DFT results

fcc Pt(001) surface, 21.8 Å slab by WC+SOC -> near-Fermi-level density of states (DOS, window half-width ≈ 0.2 eV) 1.716 states/eV per atom
TaMo in Cmmm by PBE -> near-Fermi-level density of states (DOS, window half-width ≈ 0.2 eV) 0.671 states/eV per atom, average Fermi velocity 6.888 10⁵ m/s